compound & space group & system & functional & result \\
\hline
Sc2GaN3 & Pmmm & on the lattice of Sc2InN3 & PBEsol & mean nearest-neighbour (NN) spacing 2.249 angstrom; mean distance between the gallium site and the 6 closest atoms 2.260 angstrom \\
Pb4Zr3O10 & I4/mmm & on the lattice of Ba4Zr3O10 & HSE06 & mean nearest-neighbour (NN) spacing 2.247 angstrom; mean distance between the Pb site and its first-shell neighbors 2.935 angstrom \\